DFT results

| crystal | space group | system | method | remark | mean phonon-defect scattering rate τ⁻¹ at a frequency of 1 THz [ns⁻¹] |
|---|---|---|---|---|---|
| beta-Ga2O3 | C2/m | interstitial Si, charge +4, no free-carrier scattering, 1e20 defects/cm³ | HSE06 (partly with r2SCAN force constants) + T-matrix and Boltzmann transport | the same calculation in r2SCAN missed its lab check on dopants that give free carriers; the defect's scattering is probably a little low; the longest shear waves are probably too slow; rough, as a distortion around the defect is nearly unstable | 240 |